## C<sub>12</sub>H<sub>8</sub>O<sub>4</sub>Pb in C2/c, monoclinic
HSE results
calculated E<sub>g</sub>^dir: 2.81 eV
calculated E<sub>g</sub>^SOC: 2.73 eV
calculated smallest direct gap including spin–orbit coupling (SOC): 2.80 eV

## Cs<sub>3</sub>YF<sub>7</sub> in Cm, monoclinic
HSE results
calculated E<sub>g</sub>^dir: 3.00 eV